HSE gives KSbTe2 (C2/c) a calculated band gap of 1.49 eV.

DFT-LDA predicts that MnCr2Ta (F-43m) has a lowest optical phonon at the zone centre (negative if imaginary) of 228.4 cm⁻¹.